Simulation summary

compound; symmetry; functional; atomic volume [Å³ per atom]
YNb3Fe8; P3m1; r2SCAN; 14